The reaction O-H* + SiH2Me2 → O-SiHMe2* + H2 (first ligand exchange) on amorphous SiO2 with a surface OH density of 4.1 nm⁻² (1.45 nm² surface cell) was studied in HSE06-D3(BJ)//r²SCAN+rVV10 with a CCSD(T) cluster correction (remark: r2SCAN+rVV10 missed its lab check on barriers; one patch of a glass that a learned potential made), where its transition-state energy above the adsorbed reactants equals 1.88 eV, its TS energy relative to isolated reactants equals 1.19 eV, its back-reaction barrier from the surface-bound products equals 2.57 eV and its effective barrier with desorption included (largest climb from any state to a later one along the reaction path) equals 1.88 eV.
The reaction SiH4(g) → SiH3* + H* (dissociative adsorption) at the two atoms of the upper terrace's last dimer (bare Si and bare Si) on otherwise H-covered Si(001)-2×1 with rebonded SB steps (4.73 nm² cell) was studied in RPBE//r²SCAN+rVV10 (remark: r2SCAN+rVV10 missed its lab check on barriers), where its transition-state energy relative to the adsorbed state equals 0.14 eV, its ETS relative to separated reactants equals 0.31 eV, its energy barrier of the reverse step equals 2.12 eV and its effective energy barrier (largest climb from any state to any later state on the path) equals 0.31 eV.
Within r²SCAN+rVV10, the reaction N-H* + N-Si(SiCl3)Cl2* → (N)2Si(SiCl3)Cl* + HCl (later ligand exchange; following N-H* + Si2Cl6 → N-Si(SiCl3)Cl2* + HCl; the grafted Si is bonded to one NH of the surface; SiCl3 = trichlorosilyl) on β-Si3N4(0001) with 6.0 NH2 and 6.0 NH per nm² (1.50 nm² cell) (remark: this method missed its lab check on barriers; may be largely strain; the saddle may be that of another motion) is found to have an activation energy barrier (Ea) of 1.62 eV.
Within HSE06-D3(BJ)//r²SCAN+rVV10, the reaction SiH2Cl* + H* → SiH2* + HCl(g) (elimination from an adsorbed fragment; the group's Cl leaves with the other site's H) at the two atoms of one dimer (Ge-SiH2Cl and Ge-H) on otherwise H-saturated Si(001)(2×1) (surface cell area 2.36 nm²) (remark: not checked against measurements; a lower path may exist) is found to have an activation barrier from the start of the path of 2.80 eV.